We ran HSE on rhombohedral Al6 As5 P1 in R3, #146 and found that its theoretical band gap is 2.5 eV.